Relaxed structures from a DFT study of a Si vacancy near the interface of SiO2 on relaxed Si0.75Ge0.25(001)

They can include metastable forms and reference structures, such as a clean host or a free molecule. Learned potentials proposed many of the starting structures, and made any amorphous part.

A periodic cell (Ge24H4O72Si111, charge +1, net moment 1 μB), relaxed in r2SCAN:
211
Lattice="10.9898 0 0 0 10.9898 0 0.0872 0.6446 30.3031" pbc="T T T"
H 2.692 8.308 0.047
O 10.511 5.311 0.133
O 10.906 0.385 0.292
O 5.256 9.087 0.443
O 3.466 10.905 0.418
Ge 1.675 7.285 0.541
Ge 6.556 1.176 0.558
Si 4.654 4.678 0.706
Si 6.548 6.226 0.733
Si 9.851 10.193 0.741
Si 0.942 1.546 0.847
Si 9.461 4.35 0.914
Si 5.741 8.193 1.734
Si 2.694 0.37 1.827
Si 2.833 5.669 1.893
Si 0.064 8.478 1.917
Si 8.177 0.172 2.037
Si 5.544 2.875 1.954
Si 10.791 2.953 2.212
Si 8.155 5.62 2.301
Si 4.173 7.063 3.249
Si 4.109 1.572 3.295
Si 1.416 4.305 3.292
Si 9.65 7.118 3.334
Si 6.917 9.633 3.28
Si 1.487 9.789 3.259
Si 9.486 1.517 3.49
Si 6.873 4.113 3.502
Ge 5.471 11.06 4.625
Ge 11.002 0.099 4.696
Si 2.758 2.926 4.69
Ge 5.449 5.604 4.715
Ge 0.016 5.66 4.693
Si 2.817 8.413 4.662
Si 8.295 8.411 4.745
Si 8.23 2.858 4.909
Ge 1.395 1.534 6.101
Si 4.083 4.247 6.141
Si 9.645 4.268 6.149
Ge 1.428 7.042 6.099
Ge 6.904 6.999 6.106
Si 4.125 9.736 6.104
Ge 6.83 1.437 6.169
Si 9.628 9.74 6.154
Si 5.453 2.868 7.504
Si 10.998 2.889 7.507
Si 2.748 5.616 7.519
Si 8.268 5.614 7.508
Si 5.496 8.384 7.481
Si 11 8.373 7.503
Si 2.768 11.106 7.481
Si 8.254 11.084 7.539
Si 6.89 4.212 8.836
Si 4.126 7.012 8.847
Si 1.401 9.724 8.849
Si 4.096 1.505 8.867
Si 9.623 1.506 8.859
Si 1.388 4.221 8.878
Si 9.615 7.001 8.86
Si 6.866 9.718 8.879
Si 8.263 2.868 10.218
Ge 5.497 5.596 10.215
Ge 10.955 5.571 10.246
Si 2.765 8.368 10.23
Si 8.26 8.379 10.219
Ge 10.993 11.08 10.244
Si 2.758 2.86 10.251
Ge 5.458 11.103 10.268
Si 4.119 4.22 11.614
Ge 1.39 6.969 11.632
Ge 6.908 7.005 11.627
Si 9.597 9.705 11.635
Ge 1.41 1.471 11.69
Ge 6.917 1.511 11.659
Si 9.585 4.186 11.656
Si 4.059 9.727 11.668
Si 10.966 2.83 13.03
Si 5.508 2.917 12.998
Si 2.751 5.541 13.005
Si 8.265 5.599 13.018
Si 10.937 8.312 12.987
Si 5.483 8.387 12.965
Si 8.285 11.076 13.042
Si 2.717 11.042 13.148
Si 4.086 7.019 14.264
Si 4.224 1.496 14.351
Si 9.607 1.49 14.436
Si 1.387 4.141 14.38
Si 6.84 4.327 14.378
Si 9.654 6.926 14.406
Si 6.908 9.674 14.351
Si 1.195 9.606 14.466
Si 2.758 2.74 15.724
Si 8.263 2.98 15.662
Ge 5.449 5.794 15.743
Si 2.744 8.301 15.693
Si 8.241 8.281 15.669
Ge 0.072 5.544 15.83
Ge 5.644 11.117 15.764
Ge 10.943 11.129 15.989
Si 4.021 4.31 16.921
Ge 3.734 10.098 16.871
Si 2.007 0.808 16.996
Si 6.984 1.671 17.046
Si 1.684 6.761 17.127
Ge 9.758 4.018 17.237
Si 6.864 7.137 17.175
O 9.971 10.527 17.439
H 10.735 2.923 17.691
O 2.77 5.414 17.813
O 7.537 5.933 18.033
O 8.046 1.213 18.225
Si 5.327 2.809 18.227
O 6.245 8.141 18.311
H 3.936 9.71 18.328
O 1.145 7.399 18.556
O 1.86 0.81 18.667
Si 9.06 11.019 18.683
O 4.377 1.571 18.752
Si 8.751 5.364 18.931
O 2.438 3.194 19.128
O 8.064 9.827 19.156
Si 2.268 4.735 19.307
O 9.691 6.633 19.389
Si 2.938 1.706 19.473
O 5.99 3.441 19.542
O 0.715 5.057 19.486
Si 6.777 8.986 19.601
Si 0.275 6.617 19.707
O 9.931 0.549 19.972
O 5.472 9.811 20.158
O 8.123 4.735 20.291
O 3.119 5.278 20.514
Si 6.597 4.361 20.7
O 5.662 5.671 20.795
O 3.997 7.686 20.784
O 7.242 8.076 20.869
O 3.065 1.527 21.056
O 0.718 7.008 21.197
Si 4.217 6.17 21.283
Si 4.493 9.144 21.291
Si 10.33 11.243 21.519
O 3.172 9.994 21.595
O 9.994 9.687 21.786
O 0.911 11.422 21.871
O 6.559 3.52 22.051
Si 2.506 11.387 22.084
Si 6.881 8.162 22.456
O 9.467 1.148 22.562
O 5.428 8.887 22.604
Si 0.452 6.688 22.775
O 4.001 5.964 22.862
O 6.891 6.661 23.025
O 11.002 5.176 23.133
O 10.11 7.489 23.154
Si 9.563 8.986 23.171
O 7.956 9.032 23.286
O 2.971 0.646 23.602
Si 6.308 3.147 23.597
O 1.776 7.067 23.632
O 4.979 2.273 23.785
Si 9.074 1.829 23.985
O 7.524 2.214 24.043
O 9.968 3.138 24.19
Si 3.143 6.369 24.185
O 6.213 4.532 24.437
Si 10.08 4.718 24.4
Si 7.094 5.895 24.437
O 8.638 5.443 24.514
O 10.245 9.63 24.453
Si 3.924 1.425 24.663
O 2.826 5.051 25.054
O 3.999 7.39 25.096
O 9.29 0.879 25.264
O 2.991 2.473 25.452
O 6.573 6.919 25.589
Si 10.146 10.597 25.719
O 10.835 5.049 25.783
O 4.652 11.451 25.751
O 0.681 10.989 26.051
Si 3.15 3.911 26.153
Si 5.178 7.515 26.215
O 5.256 9.065 26.675
O 4.608 4.092 26.823
O 9.466 9.88 27.007
Si 4.489 10.453 27.037
O 2.902 10.197 27.231
O 2.172 3.962 27.418
Si 10.57 5.033 27.372
Si 1.493 10.934 27.444
O 4.857 6.611 27.519
O 9.07 5.545 27.717
O 1.628 1.455 27.95
O 10.76 3.519 27.973
Si 5.123 5.078 27.996
O 0.632 6.079 28.043
O 6.681 4.684 28.139
Si 1.271 2.976 28.314
Si 10.072 9.563 28.476
O 0.635 10.054 28.493
O 5.016 11.065 28.461
O 10.094 8.003 28.847
Si 7.94 5.377 28.859
O 4.402 4.9 29.438
Si 0.256 6.965 29.352
O 7.393 6.769 29.537
H 7.345 2.359 29.626
O 9.251 10.338 29.633
O 1.567 3.105 29.894
O 8.536 4.422 30.045
Si 5.024 11.187 30.102

A periodic cell (Ge24H4O72Si111, charge +2), relaxed in r2SCAN:
211
Lattice="10.9898 0 0 0 10.9898 0 0.0872 0.6446 30.3031" pbc="T T T"
O 10.621 5.249 0.144
H 2.735 8.332 0.057
O 10.921 0.361 0.299
O 5.281 9.109 0.449
O 3.502 10.937 0.39
Ge 6.604 1.191 0.552
Ge 1.73 7.306 0.562
Si 4.69 4.688 0.706
Si 6.567 6.249 0.73
Si 0.954 1.532 0.827
Si 9.867 10.185 0.776
Si 9.496 4.351 0.895
Si 5.768 8.21 1.736
Si 2.729 0.388 1.804
Si 5.587 2.887 1.943
Si 2.873 5.674 1.895
Si 0.104 8.482 1.928
Si 8.202 0.185 2.051
Si 10.815 2.948 2.195
Si 8.197 5.64 2.273
Si 4.21 7.072 3.244
Si 1.533 9.803 3.244
Si 4.146 1.584 3.275
Si 1.444 4.307 3.271
Si 9.688 7.125 3.329
Si 6.945 9.642 3.281
Si 9.524 1.523 3.488
Si 6.922 4.13 3.479
Si 2.857 8.424 4.647
Ge 5.501 11.073 4.611
Ge 0.057 0.108 4.677
Si 2.795 2.937 4.668
Ge 5.497 5.616 4.694
Ge 0.054 5.664 4.676
Si 8.336 8.424 4.734
Si 8.27 2.874 4.892
Ge 1.435 1.542 6.076
Ge 6.868 1.451 6.144
Si 4.126 4.259 6.112
Si 9.684 4.28 6.13
Ge 6.947 7.009 6.083
Ge 1.469 7.051 6.074
Si 4.162 9.747 6.085
Si 9.678 9.754 6.134
Si 5.542 8.395 7.45
Si 0.049 2.898 7.476
Si 5.495 2.883 7.477
Si 2.795 5.629 7.487
Si 8.309 5.627 7.483
Si 0.057 8.383 7.48
Si 2.805 11.116 7.453
Si 8.304 11.106 7.507
Si 4.136 1.514 8.827
Si 9.661 1.531 8.837
Si 1.433 4.227 8.834
Si 6.93 4.23 8.808
Si 4.176 7.023 8.812
Si 9.661 7.011 8.828
Si 1.449 9.733 8.825
Si 6.922 9.73 8.831
Si 2.802 2.872 10.207
Si 8.307 2.905 10.199
Ge 5.537 5.608 10.187
Ge 11.004 5.573 10.197
Si 2.828 8.379 10.197
Si 8.303 8.389 10.177
Ge 0.042 11.095 10.205
Ge 5.516 11.116 10.204
Ge 1.453 1.487 11.64
Ge 6.936 1.542 11.604
Si 4.154 4.227 11.577
Si 9.636 4.226 11.641
Ge 1.453 6.955 11.567
Ge 6.958 7.017 11.591
Si 4.159 9.733 11.613
Si 9.633 9.719 11.585
Si 10.999 8.303 12.886
Si 11.013 2.845 12.992
Si 5.539 2.94 12.969
Si 2.792 5.537 12.975
Si 8.322 5.655 13.012
Si 5.551 8.386 12.952
Si 2.821 11.064 13.044
Si 8.291 11.1 12.962
Si 4.147 6.996 14.229
Si 4.24 1.524 14.321
Si 9.626 1.486 14.346
Si 6.885 4.354 14.336
Si 1.346 9.589 14.269
Si 6.977 9.693 14.325
Si 1.424 4.145 14.361
Si 9.722 7.004 14.39
Si 8.296 2.985 15.604
Si 2.774 8.257 15.633
Si 2.74 2.704 15.722
Ge 5.545 5.84 15.737
Si 8.554 8.582 15.718
Ge 10.868 10.873 15.691
Ge 5.631 11.096 15.712
Ge 0.095 5.555 15.795
O 9.584 9.693 16.445
Ge 3.707 10.07 16.806
Si 1.867 0.665 16.947
Si 6.928 1.711 16.932
Si 4.051 4.327 16.935
Si 1.696 6.742 17.114
Si 7.011 7.324 17.117
Ge 9.721 4.082 17.203
H 10.67 2.991 17.722
O 2.78 5.362 17.842
O 8.118 1.274 18.125
O 7.509 6.127 18.105
O 6.341 8.405 18.187
Si 5.315 2.788 18.252
H 3.903 9.695 18.266
O 1.159 7.381 18.545
O 1.798 0.686 18.627
O 4.325 1.539 18.671
Si 8.715 5.432 18.917
O 2.317 3.077 19.112
Si 2.223 4.63 19.294
Si 8.577 11.389 19.315
Si 2.886 1.598 19.407
O 9.698 6.655 19.416
O 0.687 5.033 19.456
O 6.047 3.233 19.625
O 7.728 10.135 19.642
Si 0.289 6.598 19.697
Si 6.523 9.008 19.66
O 9.778 0.818 20.238
O 8.086 4.732 20.244
O 5.165 9.718 20.189
O 3.063 5.079 20.553
Si 6.608 4.268 20.73
O 5.58 5.508 20.81
O 3.862 7.521 20.799
O 7.015 7.976 20.796
O 3.088 1.337 20.975
O 0.735 6.984 21.187
Si 4.135 6.009 21.309
Si 4.264 8.988 21.353
O 2.945 9.826 21.7
O 9.961 9.786 21.826
Si 10.31 11.35 21.771
O 0.889 0.555 21.974
O 6.715 3.47 22.113
Si 2.49 11.333 22.11
Si 6.745 8.075 22.41
O 5.28 8.763 22.609
O 9.437 1.188 22.817
Si 0.429 6.696 22.764
O 3.945 5.87 22.891
O 6.848 6.592 22.988
O 10.936 5.196 23.124
O 10.095 7.537 23.103
O 7.843 9.003 23.122
Si 9.452 8.989 23.148
O 3.032 0.625 23.586
O 1.748 7.055 23.631
Si 6.341 3.143 23.657
O 5.021 2.242 23.751
Si 3.103 6.346 24.207
Si 9.08 1.892 24.251
O 7.531 2.268 24.268
O 9.996 3.19 24.37
Si 10.068 4.786 24.445
Si 7.055 5.895 24.442
O 6.163 4.542 24.452
O 8.6 5.461 24.522
O 9.96 9.657 24.481
Si 3.964 1.42 24.658
O 2.787 5.049 25.093
O 3.971 7.388 25.077
O 3.021 2.475 25.415
O 9.34 0.937 25.508
O 6.544 6.96 25.549
O 10.846 5.223 25.777
Si 10.083 10.533 25.806
O 4.68 11.456 25.754
O 0.675 10.745 26.014
Si 3.154 3.896 26.164
Si 5.145 7.525 26.204
O 5.227 9.069 26.668
O 4.611 4.08 26.83
O 9.426 9.797 27.084
Si 4.501 10.472 27.053
O 2.915 10.252 27.27
O 2.163 3.922 27.41
Si 10.583 5.135 27.37
Si 1.452 10.882 27.429
O 4.841 6.604 27.493
O 9.084 5.651 27.704
O 1.426 1.444 27.811
O 10.725 3.603 27.927
Si 5.14 5.081 27.988
O 0.679 6.139 28.046
O 6.71 4.726 28.095
Si 1.198 2.965 28.264
O 0.628 10.018 28.517
O 5.067 11.077 28.457
Si 10.064 9.522 28.55
Si 7.953 5.433 28.838
O 10.1 7.978 28.968
O 4.441 4.904 29.436
Si 0.317 6.966 29.398
O 7.381 6.808 29.52
H 7.404 2.373 29.626
O 9.243 10.326 29.68
O 1.544 3.046 29.832
O 8.563 4.471 30.009
Si 5.067 11.208 30.1

A periodic cell (Ge24H4O72Si111, charge +2), relaxed in r2SCAN:
211
Lattice="10.9898 0 0 0 10.9898 0 0.0872 0.6446 30.3031" pbc="T T T"
O 10.472 5.33 0.036
O 10.921 0.386 0.316
Ge 1.642 7.275 0.44
O 5.281 9.105 0.406
O 3.479 10.913 0.424
Ge 6.559 1.191 0.523
Si 4.648 4.703 0.715
Si 6.562 6.242 0.718
Si 9.852 10.196 0.73
Si 0.96 1.535 0.886
Si 9.472 4.375 0.882
Si 5.76 8.228 1.711
Si 2.729 0.368 1.845
Si 5.566 2.898 1.939
Si 2.824 5.717 1.87
Si 0.084 8.482 1.887
Si 8.185 0.208 2.02
Si 10.812 3 2.205
Si 8.185 5.657 2.29
Si 4.178 7.112 3.22
Si 1.506 9.795 3.242
Si 4.138 1.608 3.292
Si 1.439 4.35 3.286
Si 9.676 7.155 3.329
Si 6.938 9.672 3.27
Si 9.501 1.561 3.469
Si 6.899 4.151 3.481
Ge 5.508 0.12 4.63
Ge 0.047 0.149 4.674
Si 2.796 2.979 4.688
Ge 0.048 5.71 4.7
Ge 5.475 5.664 4.691
Si 2.851 8.457 4.666
Si 8.328 8.468 4.747
Si 8.26 2.913 4.904
Ge 1.43 1.583 6.089
Si 4.127 4.308 6.135
Si 9.678 4.321 6.147
Ge 1.47 7.095 6.103
Ge 6.935 7.051 6.096
Si 4.161 9.79 6.102
Ge 6.871 1.494 6.169
Si 9.677 9.805 6.152
Si 2.815 0.181 7.48
Si 8.314 0.178 7.545
Si 5.509 2.945 7.509
Si 0.055 2.953 7.506
Si 2.806 5.687 7.527
Si 8.31 5.682 7.511
Si 0.07 8.449 7.511
Si 5.542 8.449 7.484
Si 4.152 1.573 8.857
Si 9.671 1.602 8.885
Si 1.441 4.289 8.869
Si 6.942 4.29 8.855
Si 4.181 7.086 8.866
Si 9.667 7.078 8.854
Si 1.47 9.795 8.868
Si 6.938 9.783 8.864
Si 2.826 2.946 10.239
Ge 0.034 5.663 10.235
Ge 5.567 5.689 10.242
Si 8.323 8.458 10.226
Ge 0.06 11.161 10.247
Ge 5.548 11.188 10.243
Si 8.332 2.992 10.27
Si 2.843 8.45 10.271
Si 4.175 4.307 11.616
Si 9.662 9.786 11.642
Ge 1.472 1.565 11.667
Ge 6.975 1.595 11.663
Si 9.65 4.359 11.714
Ge 1.438 7.042 11.651
Ge 6.991 7.098 11.665
Si 4.216 9.8 11.671
Si 0.07 2.965 13.006
Si 5.586 3.032 12.993
Si 2.815 5.629 13.02
Si 10.989 8.394 13.013
Si 5.617 8.472 13.05
Si 8.345 11.156 13.042
Si 8.366 5.808 13.149
Si 2.866 11.163 13.059
Si 4.277 1.621 14.323
Si 4.171 7.082 14.287
Si 1.405 9.689 14.319
Si 9.662 1.621 14.368
Si 1.444 4.25 14.411
Si 6.922 4.433 14.387
Si 7.059 9.771 14.468
Si 9.728 7.19 14.647
Ge 0.184 11.245 15.624
Si 2.809 2.824 15.73
Si 8.324 3.073 15.668
Si 2.816 8.348 15.709
Ge 5.669 11.226 15.699
Ge 5.52 5.849 15.772
Ge 0.126 5.624 15.9
Si 8.398 8.643 16.148
Ge 3.816 10.162 16.831
Si 2.064 0.823 16.931
Si 7.037 1.7 16.981
Si 4.1 4.355 16.99
Si 1.762 6.796 17.195
Ge 9.777 4.094 17.291
Si 6.841 7.217 17.275
O 9.131 9.644 17.336
H 10.745 2.991 17.735
O 8.23 1.065 17.933
O 2.845 5.424 17.903
O 7.528 6.018 18.13
Si 5.408 2.798 18.27
H 4.014 9.838 18.298
O 6.034 8.105 18.393
O 1.882 0.772 18.585
O 1.209 7.436 18.614
Si 8.753 10.68 18.597
O 4.41 1.594 18.78
Si 8.751 5.435 19.002
O 2.391 3.131 19.123
Si 2.263 4.674 19.348
Si 2.938 1.648 19.449
O 9.728 6.693 19.416
O 7.495 10.062 19.373
O 0.722 5.073 19.465
O 6.142 3.398 19.56
Si 0.314 6.635 19.739
Si 6.405 8.957 19.73
O 9.877 11.083 19.727
O 5.065 9.68 20.296
O 8.127 4.833 20.378
O 3.066 5.089 20.637
Si 6.611 4.368 20.747
O 5.576 5.606 20.806
O 7.013 8.049 20.929
O 3.028 1.335 21.009
O 3.79 7.526 21.014
O 0.742 6.975 21.239
Si 10.206 11.063 21.347
Si 4.141 6.008 21.409
Si 4.232 8.997 21.518
O 0.763 11.386 21.729
O 9.91 9.541 21.778
O 2.914 9.831 21.855
O 6.548 3.527 22.093
Si 2.337 11.326 22.093
O 9.295 1.039 22.297
Si 6.747 8.09 22.538
Si 0.468 6.656 22.816
O 5.289 8.801 22.75
O 3.981 5.759 22.987
O 6.779 6.57 23.064
O 0.07 5.141 23.189
O 10.101 7.416 23.184
Si 9.499 8.889 23.193
O 7.888 8.92 23.319
O 2.773 0.744 23.588
Si 6.261 3.058 23.609
O 1.799 7.064 23.647
Si 8.961 1.739 23.742
O 4.855 2.3 23.77
O 9.701 3.153 23.808
O 7.381 1.955 23.931
Si 10.012 4.631 24.332
Si 3.111 6.312 24.254
O 6.31 4.398 24.527
O 8.659 5.503 24.521
Si 7.083 5.826 24.479
O 10.188 9.561 24.458
Si 3.801 1.44 24.644
O 9.395 0.913 25.054
O 3.993 7.338 25.129
O 2.696 5.059 25.163
O 2.922 2.474 25.507
O 6.554 6.854 25.627
Si 10.147 10.624 25.65
O 4.549 11.422 25.688
O 10.725 4.679 25.779
O 0.689 10.969 26.01
Si 3.082 3.904 26.215
Si 5.172 7.496 26.238
O 5.249 9.063 26.651
O 4.553 4.117 26.844
O 9.422 10.016 26.977
Si 4.455 10.442 26.999
O 2.879 10.157 27.234
Si 10.501 4.904 27.359
Si 1.475 10.911 27.42
O 2.131 3.945 27.497
O 4.851 6.631 27.57
O 9.007 5.443 27.694
O 0.534 6.052 27.915
O 1.606 1.422 27.959
Si 5.076 5.085 28.025
O 10.729 3.463 28.107
O 6.619 4.648 28.195
Si 1.256 2.93 28.375
Si 10.029 9.596 28.423
O 4.987 11.078 28.42
O 0.602 10.043 28.463
O 10.042 8.017 28.726
Si 7.902 5.341 28.864
Si 0.199 6.964 29.221
O 4.346 4.919 29.465
O 7.395 6.76 29.522
H 7.359 2.365 29.596
O 9.244 10.339 29.629
O 1.624 3.06 29.938
O 8.502 4.416 30.075
Si 5.02 11.201 30.061
H 2.754 8.946 30.268

A periodic cell (Ge24H4O72Si111, charge +2), relaxed in r2SCAN:
211
Lattice="10.9898 0 0 0 10.9898 0 0.0872 0.6446 30.3031" pbc="T T T"
H 2.746 8.374 0.048
O 10.664 5.264 0.169
O 10.918 0.399 0.311
O 5.298 9.147 0.423
O 3.517 10.969 0.386
Ge 6.604 1.229 0.526
Ge 1.735 7.349 0.542
Si 4.69 4.722 0.692
Si 6.57 6.282 0.709
Si 0.961 1.567 0.816
Si 9.866 10.218 0.771
Si 9.511 4.386 0.892
Si 5.777 8.256 1.714
Si 2.746 0.43 1.792
Si 5.6 2.932 1.935
Si 2.879 5.725 1.885
Si 0.117 8.529 1.927
Si 8.203 0.238 2.041
Si 10.829 2.99 2.197
Si 8.208 5.693 2.26
Si 4.215 7.128 3.23
Si 1.541 9.862 3.242
Si 4.153 1.64 3.264
Si 1.451 4.364 3.261
Si 9.694 7.179 3.317
Si 6.948 9.694 3.264
Si 9.527 1.576 3.482
Si 6.931 4.189 3.467
Ge 5.51 0.142 4.601
Si 2.87 8.485 4.643
Ge 0.067 0.177 4.687
Si 2.807 3.001 4.661
Ge 0.061 5.727 4.669
Ge 5.506 5.684 4.69
Si 8.34 8.486 4.724
Si 8.279 2.941 4.888
Ge 6.874 1.516 6.131
Ge 1.447 1.63 6.085
Si 4.131 4.33 6.103
Si 9.691 4.352 6.123
Ge 1.469 7.126 6.063
Ge 6.951 7.082 6.083
Si 4.173 9.815 6.079
Si 9.678 9.817 6.126
Si 2.82 0.199 7.451
Si 8.305 0.185 7.505
Si 0.064 3.001 7.492
Si 5.501 2.951 7.469
Si 2.802 5.714 7.477
Si 8.323 5.706 7.484
Si 0.064 8.464 7.479
Si 5.55 8.473 7.462
Si 4.141 1.598 8.83
Si 9.679 1.6 8.811
Si 6.931 4.308 8.79
Si 4.164 7.109 8.809
Si 9.659 7.104 8.832
Si 1.457 9.821 8.819
Si 6.926 9.812 8.848
Si 1.44 4.359 8.858
Si 2.813 2.978 10.196
Si 8.329 2.972 10.165
Ge 0.037 5.736 10.249
Ge 5.536 5.691 10.167
Si 2.816 8.469 10.206
Si 8.315 8.475 10.199
Ge 0.07 11.199 10.202
Ge 5.504 11.188 10.233
Ge 1.467 1.615 11.632
Ge 6.942 1.658 11.585
Si 4.152 4.333 11.567
Si 9.624 4.32 11.588
Ge 6.923 7.105 11.575
Si 4.119 9.808 11.639
Si 9.681 9.818 11.577
Ge 1.439 7.156 11.679
Si 8.289 5.699 12.944
Si 8.322 11.161 12.927
Si 0.055 2.998 12.989
Si 5.568 3.061 12.956
Si 2.789 5.64 12.973
Si 5.504 8.441 12.966
Si 11.009 8.559 13.073
Si 2.817 11.212 13.057
Si 9.477 1.757 14.16
Si 4.307 1.619 14.281
Si 4.112 7.046 14.282
Si 9.676 7.008 14.297
Si 6.971 9.769 14.251
Si 1.448 4.292 14.402
Si 6.875 4.463 14.35
Si 1.367 9.969 14.564
Si 2.767 8.398 15.627
Si 8.306 8.389 15.6
Ge 5.763 11.221 15.648
Si 2.817 2.805 15.661
Si 8.275 3.079 15.657
Ge 0.076 5.714 15.812
Ge 5.454 5.815 15.802
Si 2.165 0.643 16.606
Ge 10.289 9.284 16.666
Ge 3.973 10.057 16.756
Si 7.116 1.637 17.043
Si 1.049 7.589 17.006
Si 4.147 4.223 17.064
Ge 9.8 4.126 17.196
Si 6.891 7.243 17.15
H 10.801 3.038 17.584
O 8.37 1.078 17.95
O 7.582 6.078 18.032
O 3.155 5.056 18.109
O 1.786 0.617 18.228
O 6.306 8.329 18.219
H 4.085 9.796 18.242
Si 5.402 2.619 18.279
O 9.991 10.017 18.252
O 4.248 1.48 18.561
O 1.112 7.549 18.651
Si 8.737 5.387 18.927
Si 8.941 10.991 19.017
O 2.123 2.905 19.248
Si 2.775 1.444 19.253
O 0.805 5.072 19.33
Si 2.296 4.479 19.371
O 9.73 6.572 19.455
O 7.627 10.203 19.542
O 5.971 3.088 19.716
Si 0.34 6.574 19.709
Si 6.54 9.029 19.674
O 9.739 0.734 20.226
O 8.031 4.657 20.183
O 5.101 9.591 20.2
Si 6.582 4.176 20.74
O 2.986 0.961 20.757
O 2.991 4.852 20.764
O 5.538 5.404 20.802
O 3.803 7.366 20.787
O 7.064 7.976 20.793
O 0.757 6.891 21.218
Si 4.093 5.873 21.345
Si 4.222 8.826 21.355
Si 10.234 11.284 21.715
O 2.897 9.618 21.795
O 9.86 9.719 21.839
Si 2.421 11.153 22.05
O 0.83 11.39 21.99
O 6.764 3.45 22.152
Si 6.75 7.987 22.397
O 5.258 8.606 22.597
O 9.44 1.141 22.828
Si 0.419 6.628 22.783
O 3.994 5.843 22.947
O 6.88 6.486 22.943
O 10.917 5.13 23.142
O 10.089 7.476 23.113
O 7.806 8.891 23.203
Si 9.416 8.919 23.166
O 3.025 0.616 23.471
O 5.015 2.213 23.733
Si 6.352 3.093 23.674
O 1.733 6.982 23.659
Si 9.073 1.83 24.246
Si 3.103 6.31 24.223
O 7.518 2.198 24.3
O 9.968 3.141 24.421
Si 7.048 5.845 24.424
O 6.168 4.485 24.488
Si 10.05 4.735 24.462
O 9.948 9.571 24.506
Si 3.935 1.369 24.584
O 8.594 5.428 24.571
O 2.815 5.006 25.112
O 3.92 7.383 25.111
O 3.018 2.415 25.401
O 9.336 0.881 25.515
O 6.511 6.935 25.505
O 4.629 11.383 25.689
O 10.85 5.19 25.785
Si 10.072 10.478 25.8
O 0.667 10.69 26.028
Si 3.162 3.833 26.151
Si 5.132 7.502 26.188
O 5.215 9.039 26.693
O 4.604 4.008 26.866
Si 4.484 10.451 27.023
O 9.415 9.766 27.101
O 2.906 10.245 27.311
O 2.147 3.881 27.383
Si 10.582 5.136 27.368
Si 1.434 10.859 27.437
O 4.849 6.567 27.479
O 9.086 5.667 27.71
O 1.372 1.421 27.83
O 10.712 3.617 27.967
Si 5.135 5.05 27.978
O 0.672 6.152 28.047
O 6.709 4.709 28.119
Si 1.181 2.952 28.253
O 5.064 11.099 28.42
O 0.618 10.001 28.545
Si 10.051 9.518 28.562
Si 7.949 5.447 28.828
O 10.078 7.981 29.021
O 4.438 4.909 29.441
Si 0.318 6.98 29.394
O 7.373 6.828 29.504
H 7.42 2.425 29.617
O 9.238 10.343 29.692
O 1.558 3.058 29.821
O 8.568 4.511 30.022
Si 5.069 11.238 30.054
